Calculations on Ba₅OSe₄ in I4 with r2SCAN+rVV10 yield a rate of change of the band gap with pressure of -32.9 meV/GPa, a theoretical hydrostatic deformation potential of the gap (dE_g/dlnV) of 1.29 eV, a theoretical a_V (lowest direct gap) of 1.28 eV and a bulk modulus under hydrostatic loading of 39.3 GPa.
With r²SCAN, we obtain for NiCu₃Au₂ in Cmmm a resistivity × MFP, worst axis of 12.2 ×10⁻¹⁶ Ω m².
With r2SCAN+rVV10, we obtain for CsNaVTe₃ in Cmcm a formation energy relative to the convex hull of 71 meV/atom, an energy of cohesion of 3.22 eV/atom, a ρ_calc of 4.48 g/cm^3 and a heat of formation with spin-orbit effects included of -0.819 eV/atom.
Calculations on Tl₂UF₆ in Immm with r2SCAN+U yield a CBM effective mass of 37.00 m_e.
Calculations on RbPuO3Cl in P21/m with HSE06 yield a theoretical minimum direct energy gap of 2.81 eV.
With r²SCAN, we obtain for ordered BaHf₀.₇₅Ti₀.₂₅O₃ in Amm2 a B_0 of 158 GPa.
Calculations on Ta₄Sn in C2/m with r²SCAN yield a σ_abs/V for a small spherical nanoparticle in water at λ = 400–700 nm of 11 μm²/μm³ and a σ_abs/V for a small spherical nanoparticle in water at λ = 700–1350 nm of 4.1 μm²/μm³.
Calculations on AuGaSn in P4/nmm with r²SCAN yield a nearest-neighbour bond length d(Au–Ga) of 2.66 Å and a nearest-neighbour bond length d(Au–Sn) of 2.91 Å.
Calculations on TiPdIn in P6₃/mmc with r²SCAN yield a 5p orbital population per In atom (occupied states) of 2.5 and an occupied In 5p band center relative to the Fermi level of -2.97 eV.
Calculations on La12Ru3In2 in I4/mmm with r²SCAN yield an average QTAIM atomic volume of La of 29.9 Å³, an average QTAIM atomic volume of Ru of 29.1 Å³ and an average QTAIM atomic volume of In of 45.6 Å³.
With HSE06, we obtain for Ba₂GaSb₂ in Ibam a theoretical band gap including spin-orbit coupling of 0.00 eV.
Calculations on KAgY₂F₈ in Pmmm with r²SCAN yield a 2p orbital population per F atom (occupied states) of 5.6 and a fluorine 2p band centre (filled states only, valence band top at zero) of -3.51 eV.
With r2SCAN+rVV10, we obtain for Tl4Ru2OCl10 in I4/mmm a nearest-neighbour bond length d(Ru–O) of 1.83 Å, a nearest-neighbour bond length d(Ru–Cl) of 2.32 Å and a nearest-neighbour bond length d(Tl–Cl) of 3.19 Å.
With r²SCAN, we obtain for VWCo₆ in P-6m2 an imaginary part of the interband dielectric function at 0.5 eV of 46, an imaginary part of the interband dielectric function at 0.75 eV of 39, an imaginary part of the interband dielectric function at 1 eV of 45, an imaginary part of the interband dielectric function at 1.25 eV of 49, an imaginary part of the interband dielectric function at 1.5 eV of 56 and an imaginary part of the interband dielectric function at 2 eV of 59.
With r²SCAN, we obtain for MgCu₂Ag in Pmmn a magnitude of e²qQ/h at the Cu site of 4.68 MHz, a highest NQR transition frequency for Cu of 2.39 MHz, a main component V_zz of the EFG tensor at Ag of 2.75 ×10²¹ V/m² and an EFG asymmetry parameter η at the Ag site of 0.61.
Calculations on Y₃Mg₃Au₂Ga in P-62m with r²SCAN yield a heat of formation of -0.66 eV/atom.
With r2SCAN+U+rVV10, we obtain for MnPaBr₆ in R-3 a DOS effective mass m_d* of the conduction band of 4.3 m_e, an effective density of states for electrons at T = 300 K of 2.2e+20 per cm³, a ΔE to next CB (same spin) of 0.06 eV, an energy separation to the opposite-spin conduction band minimum of 0.49 eV, a m_dh* of 26 m_e and an effective density of states in the valence band at 300 K of 3.4e+21 per cm³.
Calculations on K2Cd2PoO6 in C2/m with r²SCAN yield an E(VB) − E(VB−1) of 0.07 eV.
Calculations on Rb₂HCl in R-3m with r2SCAN+rVV10 yield a theoretical band gap E_g of 3.83 eV.
Calculations on Rh2UO6 in P42/mnm with r²SCAN yield an E(VB) − E(VB−1) of 0.00 eV.
Calculations on Sr₂MgZn₂Sn₂(PO₄)₄ in P1 with r²SCAN yield a nearest-neighbour bond length d(P–O) of 1.51 Å, a nearest-neighbour bond length d(Mg–O) of 1.96 Å, a nearest-neighbour bond length d(Zn–O) of 2.03 Å, a nearest-neighbour bond length d(Sn–O) of 2.11 Å and a nearest-neighbour bond length d(Sr–O) of 2.39 Å.
With r²SCAN, we obtain for Sr₃Mg₂In₉ in Immm a CIELAB lightness L* of 84, a CIE 1976 a* coordinate of -2, a color parameter b* of -3 and a C* of 3.
With r²SCAN, we obtain for LaMg₂SnSi in I4mm a CIELAB lightness L* of 76, a CIE 1976 a* coordinate of 3, a color parameter b* of 2 and a C* of 4.
With r2SCAN+rVV10, we obtain for C₁₅H₁₀BrFO in P-1 a heat of formation of -0.10 eV/atom.
Calculations on MgAl₂SiN₄ in I-42m with r²SCAN yield a 3p orbital population per Al atom (occupied states) of 0.9, an aluminum 3p band centre (filled states only, valence band top at zero) of -3.05 eV, a 3p orbital population per Si atom (occupied states) of 1.1, a silicon 3p band centre (filled states only, valence band top at zero) of -3.77 eV, a 2p orbital population per N atom (occupied states) of 4.6 and a nitrogen 2p band centre (filled states only, valence band top at zero) of -2.28 eV.
With HSE06, we obtain for InNbSeS in P3m1 a theoretical band gap E_g of 0.00 eV.
With r2SCAN+U, we obtain for CrVO₄ in Imma a formation energy relative to the convex hull of 41 meV/atom and a ρ_calc of 4.57 g/cm^3.
Calculations on CaY2Co4Ga2 in C2/m with r²SCAN (remark: metallic, and in good metals electrons carry most of the heat) yield a Pugh ratio (K/G) of 2.33, a longitudinal sound velocity of 4.76 km/s, a transverse elastic wave velocity v_t of 2.49 km/s, an average sound velocity of 2.78 km/s, a Debye temperature θ_D of 313 K and an amorphous limit of the lattice thermal conductivity of 0.77 W/(m K).
With r²SCAN, we obtain for BaNi₃ in P6₃/mmc a net spin moment of 0.00 μ_B/atom.
Calculations on Sc₂Fe₃Si₅ in P4/mnc with r²SCAN yield a heat of formation of -0.55 eV/atom.
With r²SCAN, we obtain for YPd₂Sn₂ in P4/nmm a B_0 of 104 GPa.
With r2SCAN+rVV10, we obtain for Cs₂Ag₂ZrSe₂S₂ in C2 a CBM effective mass of 0.62 m_e.